Relaxed structures from a DFT study of a Ga dangling bond (backed by three N) near the interface of HfO2 on GaN(0001)

They can include metastable forms and reference structures, such as a clean host or a free molecule. Learned potentials proposed many of the starting structures, and made any amorphous part.

A reaction's end (Ga75H4Hf36N75O73), relaxed in r2SCAN:
263
Lattice="11.4785 0 0 -0.4415 11.47 0 0.3635 -0.1144 23.3649" pbc="T T T"
N 6.721 0.423 0.058
N 8.953 2.609 0.071
N 5.775 3.392 0.069
N 2.569 3.984 0.109
N 10.979 4.731 0.139
N 4.895 6.39 0.108
N 1.837 7.032 0.135
N 10.256 7.878 0.083
N 1.004 10.255 0.101
N 0.579 1.598 0.165
N 7.008 8.641 0.197
N 4.169 9.352 0.198
N 8.013 5.641 0.262
N 9.334 10.932 0.311
N 3.673 0.983 0.365
Ga 4.372 4.578 0.724
Ga 0.555 8.434 0.708
Ga 8.824 9.083 0.72
Ga 8.486 0.851 0.776
Ga 10.736 2.918 0.815
Ga 7.547 3.792 0.779
Ga 1.259 5.267 0.802
Ga 9.838 6.115 0.824
Ga 5.843 10.082 0.841
Ga 2.805 10.599 0.771
Ga 5.399 1.636 0.86
Ga 2.248 2.206 0.899
Ga 6.634 6.864 0.943
Ga 3.56 7.614 0.887
Ga -0.334 11.397 0.974
N 8.465 0.765 2.741
N 7.572 3.818 2.749
N 4.439 4.579 2.72
N 0.508 8.397 2.705
N 8.88 9.139 2.717
N 5.379 1.544 2.794
N 2.264 2.26 2.831
N 10.674 3.006 2.784
N 1.352 5.322 2.762
N 9.774 6.106 2.776
N 6.661 6.86 2.845
N 3.573 7.625 2.813
N 5.822 9.979 2.792
N 2.726 10.669 2.757
N -0.378 11.419 2.872
Ga 6.71 0.276 3.43
Ga 3.608 0.982 3.41
Ga 8.898 2.535 3.412
Ga 5.793 3.337 3.397
Ga 2.69 4.063 3.408
Ga 11.078 4.804 3.418
Ga 8.016 5.591 3.432
Ga 4.883 6.339 3.433
Ga 1.791 7.11 3.405
Ga 10.218 7.899 3.39
Ga 7.129 8.67 3.416
Ga 4.053 9.422 3.411
Ga 0.975 10.144 3.431
Ga 9.305 10.915 3.414
Ga 0.498 1.749 3.468
N 6.695 0.24 5.37
N 3.594 0.989 5.361
N 0.486 1.759 5.406
N 8.89 2.524 5.375
N 5.796 3.309 5.351
N 2.694 4.065 5.365
N 11.078 4.817 5.38
N 8.003 5.593 5.381
N 4.899 6.357 5.377
N 1.8 7.114 5.368
N 10.203 7.888 5.357
N 7.123 8.651 5.369
N 4.037 9.406 5.365
N 0.941 10.159 5.384
N 9.314 10.925 5.367
Ga 8.454 0.734 6.031
Ga 5.365 1.509 5.979
Ga 2.264 2.267 5.989
Ga 10.647 3.041 6.045
Ga 7.567 3.804 6.002
Ga 4.465 4.573 5.994
Ga 1.363 5.333 6.016
Ga 9.768 6.109 6.024
Ga 6.67 6.874 6.016
Ga 3.569 7.631 6.009
Ga 0.476 8.383 6.033
Ga 8.88 9.151 6.044
Ga 5.8 9.922 6.012
Ga 2.71 10.673 6.006
Ga 11.078 11.434 6.014
N 5.37 1.489 7.92
N 2.259 2.267 7.933
N 4.471 4.569 7.935
N 11.512 -0.022 7.966
N 8.45 0.715 7.984
N 10.652 3.043 8.018
N 7.572 3.793 7.953
N 1.361 5.331 7.983
N 9.756 6.105 7.985
N 6.66 6.874 7.972
N 3.558 7.628 7.972
N 0.457 8.381 7.99
N 8.87 9.155 7.996
N 5.785 9.914 7.956
N 2.698 10.672 7.953
Ga 3.6 0.998 8.54
Ga 5.792 3.273 8.534
Ga 6.677 0.208 8.61
Ga 0.511 1.743 8.611
Ga 8.873 2.494 8.603
Ga 2.71 4.046 8.55
Ga 7.983 5.593 8.592
Ga 4.891 6.355 8.595
Ga 1.791 7.123 8.615
Ga 4.033 9.412 8.611
Ga 0.917 10.179 8.579
Ga 11.071 4.848 8.65
Ga 10.159 7.885 8.701
Ga 7.108 8.668 8.675
Ga 9.33 10.913 8.698
N 3.619 1.005 10.464
N 5.794 3.253 10.459
N 2.743 4.033 10.49
N 7.949 5.581 10.543
N 0.908 10.192 10.516
N 6.675 0.193 10.566
N 0.548 1.759 10.592
N 8.866 2.476 10.581
N 4.851 6.345 10.562
N 1.77 7.115 10.602
N 7.056 8.677 10.605
N 4.005 9.421 10.572
N 11.079 4.847 10.663
N 10.149 7.869 10.651
N 9.353 10.933 10.652
Ga 2.35 2.264 11.129
Ga 10.651 3.022 11.079
Ga 7.526 3.78 11.06
Ga 4.508 4.524 11.116
Ga 1.441 5.275 11.133
Ga 6.643 6.904 11.128
Ga 0.416 8.444 11.13
Ga 2.677 10.715 11.083
Ga 8.423 0.647 11.207
Ga 5.374 1.493 11.151
Ga 3.54 7.65 11.163
Ga 11.538 -0.034 11.271
Ga 9.668 6.123 11.312
Ga 5.753 9.929 11.323
Ga 8.808 9.146 11.719
O 10.583 2.815 12.946
O 7.49 3.667 12.937
O 4.812 4.236 12.945
O 2.049 5.256 12.95
O 2.492 11.031 12.873
O 5.331 1.323 12.955
O 2.505 2.39 13.034
O 6.381 6.904 12.986
O 0.63 8.63 13.011
O 9.196 6.127 13.102
O 3.376 7.838 13.07
O 0.328 0.086 13.152
O 8.263 0.64 13.16
O 5.553 9.916 13.224
Hf 8.814 2.492 13.906
Hf 1.509 7.033 13.886
H 7.765 8.834 13.88
Hf 0.689 1.937 13.988
Hf 3.903 0.853 14.147
Hf 6.447 5.12 14.077
Hf 5.077 8.039 14.132
Hf 3.344 4.347 14.326
Hf 1.22 10.197 14.329
O 4.695 6.021 14.623
O 11.432 5.974 14.69
O 7.177 8.92 14.717
Hf 6.925 11.167 14.766
Hf 9.429 6.144 15.027
O 8.913 4.093 15.105
O 1.856 0.82 15.182
O 1.484 3.413 15.209
O 3.068 10.462 15.177
O 10.467 1.851 15.39
O 2.415 5.909 15.427
O 5.538 0.461 15.537
O 3.976 2.562 15.462
O 1.486 8.264 15.479
O 7.77 1.69 15.567
O 7.439 6.36 15.606
O 6.067 4.109 15.779
O -0.131 10.137 15.815
O 8.605 10.729 15.914
O 4.353 8.39 16.06
O 9.727 7.919 16.248
Hf 0.708 4.944 16.34
Hf 10.772 0.185 16.676
Hf 5.982 2.257 16.694
Hf 7.897 8.783 16.656
Hf 4.199 10.437 16.815
Hf 9.37 3.116 16.945
O 10.002 5.236 16.871
O 6.284 10.14 16.863
Hf 2.521 2.225 17.044
Hf 3.029 7.139 16.964
Hf 0.039 8.581 17.198
O 4.678 5.859 17.299
O 2.445 4.346 17.372
Hf 6.696 5.457 17.429
O 0.74 6.588 17.525
O 0.873 1.192 17.591
O 7.534 3.438 17.619
O 11.415 3.584 17.619
O 3.547 0.512 17.722
O 2.094 8.905 17.842
O 6.899 7.526 17.921
O 9.827 1.412 18.065
O 4.448 2.827 18.109
O 10.681 10.2 18.207
O 6.109 0.836 18.266
O 8.217 9.58 18.615
Hf 3.834 4.749 18.807
O 8.435 5.816 18.802
O 4.507 9.742 18.752
Hf 10.415 5.627 18.863
O 3.098 6.732 19.037
O 10.464 7.657 19.117
Hf 6.4 10.55 19.096
Hf 11.542 2.262 19.212
O 2.157 2.723 19.336
O 5.875 4.86 19.259
Hf 4.311 1.151 19.625
O 10.061 3.72 19.624
Hf 7.929 7.587 19.73
Hf 2.906 8.912 19.687
Hf 9.677 10.489 19.936
O 11.419 0.574 20.348
O 2.412 10.715 20.337
O 8.362 0.153 20.389
O 6.471 8.94 20.438
O 5.729 0.031 20.675
O 5.559 2.488 20.677
O 1.386 5.132 20.73
O 1.388 7.901 20.825
O 3.917 4.701 20.962
O 9.067 8.759 20.981
O 10.067 5.907 21.059
O 4.032 7.908 21.104
Hf 6.159 4.402 21.172
O 6.909 6.462 21.177
O 11.206 9.859 21.215
O 2.97 1.484 21.328
O 11.674 2.884 21.285
O 7.931 3.4 21.259
Hf 10.872 7.836 21.289
Hf 2.144 3.351 21.443
Hf 2.656 6.446 21.445
Hf 7.102 1.312 21.466
Hf 1.485 -0.078 21.612
Hf 9.982 3.931 21.67
Hf 5.799 8.037 22.062
H 8.271 5.77 22.637
H 3.985 0.972 22.712
H 9.797 10.824 22.664

A reaction's end (Ga75H4Hf36N75O73), relaxed in r2SCAN:
263
Lattice="11.4785 0 0 -0.4415 11.47 0 0.3635 -0.1144 23.3649" pbc="T T T"
N 6.723 0.42 0.077
N 8.952 2.604 0.072
N 5.781 3.375 0.073
N 2.569 3.977 0.105
N 10.983 4.728 0.139
N 4.898 6.379 0.106
N 1.839 7.027 0.128
N 10.254 7.875 0.091
N 1.001 10.253 0.104
N 0.574 1.589 0.173
N 7.004 8.636 0.197
N 4.17 9.345 0.204
N 8.015 5.638 0.262
N 9.333 10.927 0.321
N 3.674 0.976 0.36
Ga 4.375 4.568 0.715
Ga 0.56 8.43 0.697
Ga 8.82 9.079 0.719
Ga 8.487 0.846 0.779
Ga 10.737 2.914 0.808
Ga 7.549 3.79 0.775
Ga 1.265 5.265 0.795
Ga 9.84 6.111 0.823
Ga 5.844 10.077 0.837
Ga 2.804 10.593 0.76
Ga 5.397 1.625 0.868
Ga 2.251 2.201 0.888
Ga 6.635 6.861 0.938
Ga 3.559 7.604 0.882
Ga -0.332 11.386 0.982
N 8.474 0.763 2.747
N 7.58 3.819 2.747
N 4.45 4.576 2.714
N 0.518 8.392 2.7
N 8.888 9.136 2.719
N 5.385 1.541 2.799
N 2.276 2.258 2.823
N 10.684 3.007 2.779
N 1.362 5.32 2.758
N 9.782 6.104 2.776
N 6.67 6.857 2.842
N 3.583 7.62 2.811
N 5.832 9.974 2.791
N 2.737 10.665 2.753
N -0.368 11.415 2.879
Ga 6.717 0.27 3.424
Ga 3.615 0.977 3.402
Ga 8.908 2.539 3.4
Ga 5.802 3.336 3.39
Ga 2.702 4.061 3.398
Ga 11.089 4.805 3.41
Ga 8.025 5.592 3.429
Ga 4.894 6.335 3.428
Ga 1.802 7.107 3.399
Ga 10.23 7.897 3.383
Ga 7.138 8.666 3.412
Ga 4.065 9.417 3.404
Ga 0.99 10.136 3.42
Ga 9.314 10.911 3.409
Ga 0.511 1.752 3.453
N 5.811 3.309 5.346
N 6.706 0.234 5.366
N 3.609 0.988 5.354
N 0.507 1.767 5.391
N 8.906 2.533 5.363
N 2.713 4.067 5.358
N 11.096 4.822 5.375
N 8.019 5.597 5.381
N 4.918 6.356 5.375
N 1.817 7.114 5.364
N 10.221 7.888 5.354
N 7.141 8.648 5.367
N 4.059 9.403 5.363
N 0.965 10.154 5.374
N 9.332 10.926 5.367
Ga 8.464 0.745 5.995
Ga 5.379 1.509 5.967
Ga 2.286 2.27 5.976
Ga 10.666 3.044 6.026
Ga 7.58 3.808 5.992
Ga 4.483 4.573 5.989
Ga 1.383 5.334 6.007
Ga 9.785 6.112 6.021
Ga 6.686 6.875 6.019
Ga 3.587 7.628 6.003
Ga 0.495 8.38 6.027
Ga 8.896 9.146 6.034
Ga 5.821 9.914 6.013
Ga 2.733 10.671 5.997
Ga 11.112 11.439 5.976
N 11.562 -0.008 7.927
N 8.463 0.739 7.946
N 5.39 1.489 7.908
N 2.292 2.27 7.922
N 7.587 3.799 7.944
N 4.496 4.569 7.932
N 2.728 10.672 7.945
N 10.676 3.047 8.001
N 1.386 5.333 7.976
N 9.779 6.112 7.986
N 6.684 6.879 7.979
N 3.582 7.624 7.965
N 0.481 8.383 7.987
N 8.898 9.168 7.996
N 5.821 9.901 7.963
Ga 3.626 0.996 8.537
Ga 5.81 3.269 8.532
Ga 2.735 4.049 8.544
Ga 6.696 0.208 8.582
Ga 0.547 1.756 8.585
Ga 8.895 2.511 8.576
Ga 11.098 4.85 8.632
Ga 8.005 5.595 8.584
Ga 4.911 6.354 8.596
Ga 1.818 7.124 8.615
Ga 4.058 9.405 8.603
Ga 0.95 10.178 8.563
Ga 9.367 10.959 8.556
Ga 10.185 7.896 8.71
Ga 7.148 8.66 8.713
N 6.7 0.182 10.531
N 3.646 0.999 10.464
N 5.814 3.237 10.461
N 2.764 4.028 10.482
N 7.98 5.568 10.538
N 0.943 10.188 10.501
N 9.434 11.086 10.525
N 0.584 1.766 10.563
N 8.893 2.478 10.55
N 11.115 4.828 10.648
N 4.859 6.325 10.564
N 1.804 7.112 10.6
N 7.102 8.634 10.649
N 4.032 9.41 10.558
N 10.193 7.859 10.654
H 9.228 10.115 10.761
Ga 7.546 3.774 11.046
Ga 2.381 2.266 11.129
Ga 10.678 3.01 11.066
Ga 4.523 4.507 11.121
Ga 1.473 5.275 11.132
Ga 6.64 6.867 11.129
Ga 0.451 8.439 11.126
Ga 2.717 10.705 11.087
Ga 8.416 0.682 11.17
Ga 5.398 1.473 11.162
Ga 3.568 7.649 11.19
Ga 11.641 -0.004 11.258
Ga 9.723 6.096 11.252
Ga 5.797 9.901 11.275
Ga 8.813 8.665 12.297
O 10.599 2.798 12.92
O 7.521 3.694 12.919
O 2.061 5.262 12.948
O 2.496 11.037 12.867
O 5.381 1.276 12.971
O 2.508 2.394 13.027
O 4.802 4.208 12.951
O 9.241 6.428 13.036
O 6.407 6.892 12.996
O 0.632 8.641 13.005
O 0.329 0.086 13.128
O 8.311 0.615 13.083
O 3.385 7.868 13.082
O 5.625 9.933 13.145
Hf 8.815 2.475 13.898
Hf 1.533 7.05 13.882
Hf 0.696 1.935 13.988
Hf 6.422 5.092 14.092
Hf 3.923 0.827 14.168
Hf 5.127 8.036 14.189
Hf 3.335 4.341 14.337
Hf 1.231 10.2 14.344
O 4.688 6.029 14.615
Hf 6.872 11.081 14.606
O 11.423 5.979 14.659
O 8.981 4.127 15.027
Hf 9.425 6.217 15.017
O 6.8 9.005 14.99
O 1.877 0.811 15.159
O 1.477 3.416 15.203
O 3.087 10.451 15.169
O 10.458 1.847 15.36
O 2.404 5.918 15.422
O 7.749 1.727 15.506
O 3.977 2.534 15.455
O 1.448 8.279 15.479
O 5.572 0.39 15.551
O 7.43 6.314 15.563
O 6.027 4.097 15.786
O 11.323 10.169 15.803
O 8.536 10.74 15.866
O 4.288 8.379 16.12
O 9.688 7.948 16.223
Hf 0.685 4.958 16.319
Hf 10.705 0.188 16.673
Hf 6.01 2.224 16.702
Hf 7.831 8.867 16.664
O 9.972 5.284 16.849
Hf 9.366 3.15 16.891
Hf 4.193 10.391 16.861
Hf 2.522 2.218 17.042
Hf 2.975 7.127 17.002
O 6.232 10.17 17.147
Hf -0.001 8.6 17.186
O 4.652 5.863 17.307
O 2.421 4.356 17.36
Hf 6.678 5.466 17.423
O 0.837 1.219 17.545
O 0.718 6.601 17.508
O 7.543 3.457 17.584
O 11.367 3.624 17.613
O 3.55 0.519 17.707
O 6.906 7.509 17.902
O 2.054 8.912 17.861
O 9.794 1.45 18.033
O 4.424 2.834 18.101
O 10.639 10.216 18.196
O 6.123 0.931 18.352
O 8.205 9.59 18.668
Hf 3.823 4.736 18.798
O 8.418 5.801 18.816
Hf 10.392 5.626 18.857
O 4.425 9.85 18.856
O 3.067 6.728 19.066
O 10.426 7.662 19.11
Hf 11.524 2.273 19.194
O 5.865 4.855 19.248
Hf 6.384 10.579 19.17
O 2.126 2.731 19.32
Hf 4.325 1.153 19.625
O 10.065 3.728 19.642
Hf 7.924 7.595 19.712
Hf 2.853 8.937 19.715
Hf 9.648 10.492 19.955
O 11.403 0.579 20.315
O 8.363 0.181 20.434
O 6.445 8.925 20.435
O 2.348 10.731 20.356
O 5.711 0.067 20.747
O 5.541 2.515 20.693
O 1.354 5.129 20.724
O 1.349 7.905 20.839
O 3.897 4.711 20.952
O 9.041 8.757 21.002
O 10.057 5.913 21.065
O 4.002 7.927 21.118
Hf 6.152 4.421 21.162
O 6.898 6.466 21.17
O 11.171 9.876 21.241
O 2.957 1.498 21.329
O 11.669 2.865 21.291
O 7.928 3.429 21.267
Hf 10.841 7.841 21.298
Hf 2.134 3.355 21.433
Hf 2.634 6.446 21.417
Hf 7.091 1.351 21.499
Hf 1.444 -0.045 21.619
Hf 9.986 3.937 21.673
Hf 5.783 8.029 22.057
H 8.275 5.764 22.636
H 3.993 0.965 22.706
H 9.8 10.815 22.674

A reaction's end (Ga75H4Hf36N75O73), relaxed in r2SCAN:
263
Lattice="11.4785 0 0 -0.4415 11.47 0 0.3635 -0.1144 23.3649" pbc="T T T"
N 6.719 0.417 0.077
N 8.949 2.599 0.071
N 5.779 3.372 0.073
N 2.564 3.972 0.108
N 10.977 4.722 0.14
N 4.894 6.375 0.108
N 1.832 7.023 0.127
N 10.25 7.871 0.094
N 0.996 10.249 0.107
N 0.568 1.584 0.175
N 7 8.633 0.203
N 4.165 9.343 0.208
N 8.011 5.634 0.267
N 9.328 10.922 0.322
N 3.668 0.973 0.365
Ga 4.37 4.563 0.715
Ga 0.554 8.427 0.701
Ga 8.816 9.074 0.721
Ga 8.484 0.842 0.779
Ga 10.732 2.909 0.812
Ga 7.548 3.784 0.776
Ga 1.259 5.261 0.794
Ga 9.836 6.106 0.823
Ga 5.84 10.075 0.84
Ga 2.797 10.59 0.763
Ga 5.393 1.622 0.867
Ga 2.243 2.196 0.891
Ga 6.63 6.856 0.94
Ga 3.553 7.601 0.877
Ga -0.339 11.382 0.983
N 8.469 0.758 2.747
N 7.575 3.809 2.75
N 4.44 4.567 2.713
N 0.509 8.389 2.705
N 8.88 9.131 2.722
N 5.378 1.537 2.799
N 2.264 2.252 2.828
N 10.675 2.999 2.785
N 1.353 5.315 2.759
N 9.777 6.099 2.777
N 6.663 6.851 2.846
N 3.571 7.615 2.806
N 5.824 9.972 2.796
N 2.724 10.663 2.755
N -0.379 11.41 2.881
Ga 6.713 0.271 3.424
Ga 3.607 0.975 3.403
Ga 8.901 2.529 3.41
Ga 5.795 3.331 3.391
Ga 2.691 4.054 3.399
Ga 11.081 4.798 3.413
Ga 8.021 5.582 3.425
Ga 4.881 6.328 3.418
Ga 1.791 7.102 3.398
Ga 10.221 7.892 3.385
Ga 7.13 8.662 3.411
Ga 4.051 9.413 3.394
Ga 0.976 10.135 3.428
Ga 9.306 10.907 3.413
Ga 0.5 1.743 3.464
N 5.803 3.307 5.347
N 6.703 0.24 5.366
N 3.6 0.986 5.355
N 0.492 1.754 5.405
N 8.898 2.517 5.376
N 2.699 4.059 5.359
N 11.084 4.815 5.379
N 8.015 5.585 5.377
N 4.899 6.347 5.363
N 1.804 7.109 5.365
N 10.21 7.883 5.358
N 7.127 8.643 5.372
N 4.036 9.399 5.351
N 0.944 10.154 5.384
N 9.32 10.917 5.37
Ga 8.464 0.728 6.028
Ga 5.371 1.508 5.968
Ga 2.271 2.263 5.981
Ga 10.655 3.038 6.038
Ga 7.575 3.797 5.996
Ga 4.468 4.565 5.986
Ga 1.37 5.326 6.009
Ga 9.777 6.107 6.025
Ga 6.67 6.854 5.986
Ga 3.574 7.624 5.992
Ga 0.483 8.377 6.031
Ga 8.89 9.145 6.037
Ga 5.795 9.924 5.978
Ga 2.715 10.672 5.992
Ga 11.084 11.43 6.01
N 5.383 1.491 7.91
N 2.274 2.264 7.926
N 7.586 3.791 7.949
N 4.48 4.561 7.929
N 6.659 6.846 7.944
N 5.775 9.921 7.924
N 2.708 10.677 7.939
N 11.521 -0.025 7.964
N 8.47 0.707 7.984
N 10.665 3.045 8.012
N 1.373 5.327 7.978
N 9.771 6.112 7.993
N 3.571 7.622 7.956
N 0.469 8.38 7.993
N 8.871 9.146 8.005
Ga 3.616 0.999 8.535
Ga 5.806 3.271 8.531
Ga 2.721 4.042 8.547
Ga 7.077 8.644 8.54
Ga 6.69 0.212 8.586
Ga 0.527 1.747 8.597
Ga 8.89 2.492 8.595
Ga 11.086 4.847 8.65
Ga 8 5.588 8.583
Ga 4.89 6.342 8.587
Ga 1.81 7.115 8.604
Ga 4.027 9.409 8.588
Ga 0.935 10.182 8.565
Ga 10.176 7.892 8.72
Ga 9.349 10.906 8.711
N 6.706 0.2 10.537
N 3.651 1.011 10.46
N 5.818 3.258 10.458
N 2.766 4.036 10.485
N 7.983 5.587 10.537
N 6.928 8.631 10.497
N 4.01 9.417 10.546
N 0.944 10.202 10.5
N 0.582 1.782 10.572
N 8.891 2.478 10.566
N 4.87 6.341 10.556
N 1.819 7.104 10.588
N 11.103 4.851 10.662
N 10.205 7.887 10.679
H 7.883 8.909 10.712
N 9.403 10.935 10.67
Ga 2.381 2.271 11.132
Ga 10.671 3.025 11.08
Ga 7.554 3.778 11.057
Ga 4.523 4.519 11.124
Ga 1.466 5.272 11.141
Ga 6.648 6.841 11.146
Ga 0.504 8.437 11.101
Ga 2.701 10.726 11.083
Ga 11.599 0.006 11.243
Ga 8.459 0.646 11.189
Ga 5.404 1.499 11.157
Ga 3.572 7.651 11.192
Ga 9.706 6.134 11.315
Ga 5.716 9.975 11.283
Ga 9.338 9.258 12.175
O 10.599 2.799 12.935
O 7.513 3.67 12.926
O 4.823 4.233 12.949
O 2.517 11.032 12.869
O 5.37 1.292 12.96
O 2.519 2.393 13.028
O 2.076 5.267 12.95
O 6.418 6.905 12.983
O 0.643 8.639 12.993
O 0.351 0.085 13.131
O 8.296 0.617 13.119
O 9.223 6.207 13.092
O 3.397 7.869 13.078
O 5.634 9.924 13.134
Hf 8.82 2.473 13.912
Hf 1.543 7.048 13.891
Hf 0.706 1.937 13.99
Hf 6.471 5.108 14.095
Hf 3.93 0.839 14.167
Hf 5.143 8.042 14.187
Hf 3.367 4.351 14.343
Hf 1.248 10.204 14.345
O 4.723 6.038 14.619
O 11.443 5.992 14.681
Hf 6.897 11.088 14.659
Hf 9.436 6.186 15.028
O 6.825 9.008 14.975
O 8.942 4.109 15.069
O 1.889 0.815 15.164
O 1.495 3.419 15.199
O 3.099 10.455 15.169
O 10.472 1.843 15.371
O 2.428 5.919 15.426
O 5.575 0.405 15.549
O 7.77 1.711 15.545
O 3.989 2.546 15.458
O 1.468 8.283 15.479
O 7.44 6.342 15.589
O 6.049 4.102 15.779
O -0.14 10.164 15.802
O 8.56 10.722 15.88
O 4.305 8.385 16.118
O 9.703 7.943 16.239
Hf 0.704 4.95 16.329
Hf 10.725 0.182 16.678
Hf 6.015 2.233 16.707
Hf 7.838 8.832 16.658
Hf 9.367 3.135 16.917
O 9.995 5.259 16.863
Hf 4.205 10.399 16.858
Hf 2.526 2.218 17.043
Hf 2.992 7.134 17.002
O 6.251 10.182 17.123
Hf 0.007 8.596 17.186
O 4.659 5.859 17.307
O 2.432 4.355 17.367
Hf 6.684 5.467 17.429
O 0.729 6.599 17.514
O 0.856 1.197 17.558
O 7.541 3.456 17.604
O 11.398 3.592 17.601
O 3.559 0.521 17.708
O 6.891 7.514 17.918
O 2.067 8.913 17.861
O 9.807 1.431 18.048
O 4.436 2.838 18.103
O 10.652 10.209 18.2
O 6.125 0.926 18.351
O 8.211 9.58 18.664
Hf 3.83 4.738 18.803
O 8.429 5.813 18.811
O 4.441 9.837 18.845
Hf 10.405 5.634 18.861
O 3.079 6.731 19.067
O 10.44 7.664 19.122
Hf 11.537 2.265 19.194
Hf 6.393 10.577 19.159
O 2.146 2.719 19.321
O 5.87 4.863 19.257
Hf 4.327 1.158 19.624
O 10.072 3.726 19.626
Hf 7.924 7.597 19.718
Hf 2.863 8.938 19.713
Hf 9.654 10.489 19.952
O 11.407 0.576 20.323
O 8.365 0.176 20.43
O 6.449 8.932 20.443
O 2.356 10.73 20.357
O 5.714 0.064 20.74
O 5.545 2.515 20.693
O 1.362 5.126 20.712
O 1.354 7.905 20.836
O 3.901 4.709 20.959
O 9.045 8.757 21.005
O 10.065 5.907 21.068
O 4.005 7.926 21.122
Hf 6.154 4.42 21.168
O 6.902 6.467 21.177
O 11.175 9.872 21.242
O 2.959 1.495 21.337
O 11.676 2.867 21.286
O 7.932 3.427 21.266
Hf 10.846 7.841 21.3
Hf 2.142 3.353 21.433
Hf 2.634 6.446 21.415
Hf 7.092 1.343 21.496
Hf 1.448 -0.05 21.622
Hf 9.988 3.931 21.665
Hf 5.785 8.029 22.058
H 8.272 5.758 22.64
H 3.986 0.963 22.711
H 9.795 10.809 22.675
